## CH2CH2OH* + O* → CHCH2OH* + OH* step on the (0001) surface of Ru
RPBE//rev-vdW-DF2 results
remark: not checked against measurements
reaction energy (each species adsorbed separately): 0.48 eV

## amorphous HfO2 with 6.7 OH/nm², reaction O-[C8H11O2Si]* + Hf(NMe2)4 → O-Hf(NMe2)3* + [C8H11O2Si]NMe2* (Hf(NMe2)4 = tetrakis(dimethylamido)hafnium) at a full inhibitor layer of trimethoxy(phenyl)silane (bound by SiPh(OMe)3 + H* → SiC8H11O2* + CH4O; 2.5 per nm²), less one molecule per cell,, surface cell area 1.19 nm², p = 10 Pa
transition-state theory on rev-vdW-DF2//r2SCAN+rVV10 results
remark: not checked against measurements; an unconfirmed saddle; one patch of a glass that a learned potential made; the reference layer relaxed to a lower form; with estimated vibrations
log10 of the rate constant of the reaction from the adsorbed state in s⁻¹ (250 °C): -3.8

## α-germanium, substitutional Be, 1×10²⁰ cm⁻³ of defects in the -2 charge state, neglecting phonon-carrier scattering
HSE06 (partly with r2SCAN force constants) + T-matrix and Boltzmann transport results
remark: the same calculation in r2SCAN missed its lab check on dopants that give free carriers; from a small supercell, whose images affect the defect strongly
mean phonon-defect scattering rate (0.5 THz): 0.016 ns⁻¹
mean phonon-defect scattering rate (1 THz): 0.27 ns⁻¹
mean phonon-defect scattering rate (1.5 THz): 1.6 ns⁻¹
mean phonon-defect scattering rate (2 THz): 8.2 ns⁻¹
mean phonon-defect scattering rate (3 THz): 40 ns⁻¹
mean phonon-defect scattering rate (4 THz): 58 ns⁻¹

## pair of neutral Rb and Sr atoms in vacuum, lowest state found, impact parameter b = 0, vs. E_cm
scalar-relativistic ωB97M-V results
remark: not checked against measurements
distance of closest approach (at 1000 eV): 0.633 Å
distance of closest approach (at 3000 eV): 0.4513 Å